Simulation summary

| Compound | Space group | System | Method | Remark | Computed maximum bandgap in the neighbourhood of the Fermi energy [eV] |
|---|---|---|---|---|---|
| Ba3 Ni1 O4 | R-3c, no. 167 | Al incorporated on the Ni sublattice (AlNi), 1 out of 4 | BLYP | doubtful | 0.746 |
| Cl4 F2 Os1 Rb2 | C2/m, no. 12 | - | HSE06 hybrid DFT | doubtful | 2.174 |